Calculated properties

compound & symmetry & system & functional & remark & result \\
\hline
MoO(CH$_{2}$CHCHCH$_{2}$)* fragmentation step giving MoO* + CH$_{2}$CHCHCH$_{2}$* on an Mo(110) slab & - & - & harmonic transition-state theory on RPBE//rev-vdW-DF2 & - & log10 of the backward rate constant in s⁻¹ (300 °C, per site at unit coverages) 8.7 \\
gaseous CF3CF2CF & - & - & ωB97M-V//ωB97X-D3(BJ) & not checked against measurements & adiabatic electron affinity 2.00 eV \\
bare Ru(0001) & - & full inhibitor layer of chlorotrimethylsilane (bound by SiMe3Cl → SiC3H8Cl* + ½ H2), 1.57 nm² cell, 1.9 molecules per nm² & r2SCAN+rVV10 & a denser layer of further products may form; a molecule has in effect broken; another form might fill its gaps & work function 3.84 eV \\
isolated aluminum adatom on TiN(111) with NH groups filling all nitrogen sites of the next growth layer & - & - & r2SCAN+rVV10 & this method missed its lab check on barriers; an idealized termination & hopping diffusion barrier in the easiest direction 0.732 eV \\
non-crystalline In-Zn oxide of metal composition In:Zn = 1:1 & - & In atom (with a share of the trapped electrons; neighbours O at 2.04, 2.15, 2.29 and 2.29 Å; nearest metal Zn at 2.96 Å; 1.92 Å from the defect) at an O vacancy (charge 0; the missing O was bonded to 4 In; nearest metals In at 1.9 Å, In at 2.1 Å, In at 2.2 Å, In at 2.4 Å and Zn at 3.5 Å) & r2SCAN & a learned potential made the glass; it may ionize in a larger cell & gain of s electrons in the atom's sphere (relative to the same atom without the defect) 0.10 \\
Si-terminated C54-TiSi$_{2}$(111) with one Ti atom 1.8 Å below the surface replaced by Rh & - & lattice parameters a < b < c & r2SCAN+rVV10 on rescaled rev-vdW-DF2 geometries & the same calculation in rev-vdW-DF2 missed its lab check on pure metals; the clean surface is partly reconstructed & substitution energy (Rh taken from solid Rh, Ti returned to solid Ti) 0.71 eV; segregation energy (from the like site 4.7 Å deep, negative if this site is favored) -0.16 eV \\
diamond cubic Si & Fd-3m & Cr on Si's site, charge -1, spin 3/2, about C3v symmetry, nucleus: Si with 3 Si at 2.32 Å and 1 Cr at 2.43 Å, 2.43 Å from the atom with the most spin & HSE06 & - & net spin on the atom (in its Voronoi cell) -0.005 electrons; net s spin on the atom (in its PAW sphere) -0.012 electrons; net p spin on the atom (in its PAW sphere) -0.022 electrons; net d spin on the atom (in its PAW sphere) 0.005 electrons \\
SiH2OH adsorbed on Ru/Si-terminated CsCl-type RuSi(110) & - & - & r2SCAN+rVV10//rev-vdW-DF2 & the same calculation in rev-vdW-DF2 missed its lab check & formation energy (against H2O(g), SiH4(g) and H2(g)) -2.32 eV \\
the gas-phase dissociative ionization e⁻ + SiFBr → SiBr⁺ + F + 2 e⁻ & - & - & B2GP-PLYP-D3(BJ)//ωB97X-D3(BJ) & not checked against measurements & thermochemical threshold energy at 0 K 13.43 eV \\
perovskite NiCaH$_{3}$ & - & cell and coordinates from the r²SCAN meta-GGA & PBEsol & - & ballistic conductance per area (across the (001) plane) 0.448 ×10¹⁵ S/m²; ballistic conductance per area (across the (110) plane) 0.564 ×10¹⁵ S/m²; ballistic conductance per area (across the (111) plane) 0.621 ×10¹⁵ S/m² \\
Si–N bond cleavage in the silicon nitride cluster model Si(NH$_{2}$)$_{2}$(OH)-NHSiH$_{3}$ by HF with HCl in aqueous solution & - & reactants plus 3 explicit H2O, preformed etchant complex conc. 1 M, associative mechanism & r2SCAN-D4/SMD//B3LYP-D4 & this method missed its lab check; in ωB97M-V/SMD it lies below a neighboring minimum, so is no barrier from that side & Gibbs energy of the third transition state relative to the separated reactants (H transfer, 25 °C) -82.8 kJ/mol \\
dissociation of adsorbed CH$_{3}$CH$_{2}$CH into CH$_{3}$CH$_{2}$C* and H* on Si-terminated NiSi$_{2}$(111) & - & - & rev-vdW-DF2 & - & C-H distance in the transition state (breaking bond) 1.86 Å; magnitude of the transition state's imaginary frequency (rigid slab) 802 cm-1; net Bader charge on the adsorbate in the transition state -1.31 e; zero-point correction to the forward barrier -0.16 eV \\
the gas-phase dissociative ionization e⁻ + BH(NMe2) → B(NMe2)⁺ + H + 2 e⁻ & - & - & CCSD(T)//ωB97X-D3(BJ) & not checked against measurements & thermochemical threshold energy at 0 K 11.33 eV \\
InGaZnO$_{4}$ in the amorphous phase & - & O atom (bonded to 1 Ga and 2 Zn; to 1 Ga and 3 Zn without the defect; 3.80 Å from the defect) at interstitial H (charge -1; as a hydroxyl; nearest metals Zn at 2.2 Å, Ga at 2.4 Å, Ga at 2.6 Å, In at 2.7 Å and Ga at 3.1 Å) & LAK on r2SCAN geometries & such values missed their lab check; a learned potential made the glass; the structure isn't a minimum in HSE06; metals trap two of the electrons, and in HSE06 such forms are almost never as stable as charge +1; includes a lasting rearrangement of the glass & quadrupole coupling C_Q of ¹⁷O 3.86 MHz \\
BH$_{2}$Cl* on Ir(111) & - & - & optB88-vdW//rev-vdW-DF2 & the same calculation in rev-vdW-DF2 missed its lab check on binding energies & harmonic free energy of adsorption at 10 Pa (200 °C) -0.68 eV; harmonic free energy of adsorption at 10 Pa (300 °C) -0.43 eV; harmonic free energy of adsorption at 10 Pa (400 °C) -0.17 eV \\
vapor-phase elimination of atomic Cl from RhCl2Br to give RhClBr & - & - & PBE0-D3(BJ)//ωB97X-D3(BJ) & not checked against measurements; a ground state's spin is unsure & bond dissociation energy at 0 K 2.08 eV \\
RhO(cod) adsorbed on Rh(211) & - & cod: 1,5-cyclooctadiene & optB88-vdW//rev-vdW-DF2 & the same calculation in rev-vdW-DF2 missed its lab check & formation energy (against Rh(s), CH4(g), H2O(g) and H2(g)) 6.04 eV \\
Cu & Fm-3m & iridium replacing copper at the intrinsic stacking fault on the (111) plane & r2SCAN & - & Bader charge of Ir (on the site nearest the fault plane) -0.67 e; distance from Ir to its nearest atom (on the site nearest the fault plane) 2.558 Å; Bader charge of Ir (far from the fault) -0.68 e; distance from Ir to its nearest atom (far from the fault) 2.558 Å; relaxation volume (far from the fault) 3.7 Å³ \\
H interstitial in amorphous Ga-Zn-O (Ga:Zn = 2:1) & - & averaged across sites, E$_{F}$ at the CBM, relative to half the H$_{2}$ energy & DD-PBE0 & a learned potential made the glass; not checked against measurements & formation energy (charge +1) 0.48 eV; formation energy (charge -1) -0.24 eV; formation energy (charge -1, counting only the hydride at -1) -0.04 eV \\
Nb & Im-3m & freestanding 1.88 nm (110) film, 8-atomic-layer film with current flowing along [001] at 300 K & r2SCAN & not checked against measurements & ballistic conductance per width 40.5 G₀/nm; ballistic conductance per cross-sectional area 1.67 ×10¹⁵ S/m²; ratio to the bulk's ballistic conductance per area 0.875; ratio to the bulk's conductivity (at the same constant relaxation time) 0.805 \\
zinc-blende BN & - & As$_{\mathrm{B}}$ defect, q = +1, 1 unpaired spin, defect density 1e20 cm⁻³, without phonon-carrier scattering & r2SCAN + T-matrix and Boltzmann transport & this method missed its lab check on dopants that give free carriers; the defect's scattering is probably a little low; leaves out scattering by the defect's spin or reorientation & mean phonon-defect scattering rate (3 THz) 0.95 ns⁻¹; mean phonon-defect scattering rate (4 THz) 3.9 ns⁻¹; mean phonon-defect scattering rate (6 THz) 61 ns⁻¹; mean phonon-defect scattering rate (8 THz) 610 ns⁻¹; mean phonon-defect scattering rate (12 THz) 120 ns⁻¹; mean phonon-defect scattering rate (16 THz) 130 ns⁻¹ \\
dicobalt hexacarbonyl tert-butylacetylene adsorbed on β-Si3N4(0001) with 6.0 OH and 6.0 NH per nm² & - & intact molecule, surface coverage 0.67 nm^-2 & RPBE-D3//r2SCAN+rVV10 & not checked against measurements; the surface is metastable, as it has a lower form & adsorption energy (negative if bound) -0.73 eV \\
H at a subsurface interstitial site of Sc-terminated ScSi(010) & - & axes c < a < b, 1.7 H atoms/nm², most stable site 2.15 to 4.3 Å deep & rev-vdW-DF2 & this method missed its lab check on pure metals & absorption energy (H taken from gaseous ½ H2, negative if exothermic) -0.22 eV; energy relative to H on the surface 0.12 eV \\
Ga$_{9}$Pd$_{2}$Lu$_{3}$ & Immm & r2SCAN-optimized geometry with lattice parameters a < b < c & r2SCAN & - & product ρλ of resistivity and mean free path (constant mean free path, along a) 30.6 ×10⁻¹⁶ Ω m²; product ρλ of resistivity and mean free path (constant mean free path, along b) 36.1 ×10⁻¹⁶ Ω m²; product ρλ of resistivity and mean free path (constant mean free path, along c) 43.1 ×10⁻¹⁶ Ω m²; product ρλ of resistivity and mean free path (constant mean free path, from the conductivity's mean over directions) 35.9 ×10⁻¹⁶ Ω m² \\